According to r2SCAN+rVV10 with HSE06 band edges, Co2MnGe(100) [Fm-3m]/BaZrO3(100) [Pm-3m], lattice match 2 (remark: this method failed a lab check: a barrier's change between two metals on one substrate) has an electron injection barrier of 1.37 eV and a hole injection barrier of 3.31 eV.
At the r2SCAN+rVV10 with HSE06 band edges level, Pt(001) on Y2SiO5(−111) (X2 oxyorthosilicate structure) shows an electron injection barrier of 3.65 eV.
At the r2SCAN+rVV10 with HSE06 band edges level, NbIr3(111) [Pm-3m]/AlN(11-20) [P63mc] (remark: this method failed a lab check: a barrier's change between two metals on one substrate) shows an electron injection barrier of 3.08 eV and a hole injection barrier of 2.56 eV.
According to r2SCAN+rVV10 with HSE06 band edges, Ir(111) [Fm-3m]/CdS(111)A [F-43m] (remark: this method failed a lab check: a barrier's change between two metals on one substrate) has an electron injection barrier of 1.10 eV and a hole injection barrier of 1.01 eV.
At the r2SCAN+rVV10 with HSE06 band edges level, Al(100) [Fm-3m]/AgLaOS(102) [P4/nmm] (remark: this method failed a lab check: a barrier's change between two metals on one substrate) shows an electron injection barrier of 0.663 eV and a hole injection barrier of 1.73 eV.
According to r2SCAN with HSE06 band edges, Au on BeTe(110) (remark: this method failed a lab check: a barrier's change between two contacts on one III–V crystal; this method failed a lab check: a barrier's change between two nitrides or other such compounds on Si or Ge) has an electron injection barrier of 1.67 eV and a hole injection barrier of 0.743 eV.
According to r2SCAN+rVV10 with HSE06 band edges, HgIn(10-14) [R-3m]/GaN(10-10) [P63mc] (remark: this method failed a lab check: a barrier's change between two metals on one substrate) has an electron injection barrier of 1.22 eV and a hole injection barrier of 1.98 eV.
According to r2SCAN+rVV10 with HSE06 band edges, Hf5Ge3(0001) [P63/mcm]/La2O3(0001) [P-3m1] (remark: this method failed a lab check: a barrier's change between two metals on one substrate) has an electron injection barrier of 1.40 eV and a hole injection barrier of 3.87 eV.
At the r2SCAN+rVV10 with HSE06 band edges level, Ni(001) on MgTiO3(10−14) (ilmenite structure) shows an electron injection barrier of 1.21 eV.
According to r2SCAN+rVV10 with HSE06 band edges, TiSi2(111) [Fddd]/InF3(01-12) [R-3c] (remark: this method failed a lab check: a barrier's change between two metals on one substrate) has an electron injection barrier of 0.772 eV and a hole injection barrier of 5.67 eV.
According to r2SCAN+rVV10 with HSE06 band edges, the LiF(001)/W(110) interface has an electron injection barrier of 5.76 eV.
At the r2SCAN+rVV10 with HSE06 band edges level, Al(111) [Fm-3m]/WSe2(0001) [P63/mmc] (remark: this method failed a lab check: a barrier's change between two metals on one substrate) shows an electron injection barrier of 0.631 eV and a hole injection barrier of 0.785 eV.
According to r2SCAN+rVV10 with HSE06 band edges, HgIn(01-12) [R-3m]/AlSb(110) [F-43m] (remark: this method failed a lab check: a barrier's change between two metals on one substrate) has an electron injection barrier of 1.06 eV and a hole injection barrier of 0.497 eV.
According to r2SCAN with hybrid band edges, 4H-SiC with an a-P0.5Zr0.5O1.37N0.59 overlayer (remark: a learned potential made the glass; this method failed a lab check: barrier for electrons) has a conduction-band offset (insulator minus the semiconductor) of 1.05 eV.
At the r2SCAN with HSE06 band edges level, Os on In2AsP(110) (remark: this method failed a lab check: a barrier's change between two contacts on one III–V crystal; this method failed a lab check: a barrier's change between two nitrides or other such compounds on Si or Ge) shows an electron injection barrier of -0.457 eV and a hole injection barrier of 1.21 eV.
According to r2SCAN with hybrid band edges, 4H-SiC with an a-Ta0.9Zr0.1O2.45 overlayer (remark: a learned potential made the glass; this method failed a lab check: barrier for electrons) has a conduction-band offset (insulator minus the semiconductor) of 0.190 eV.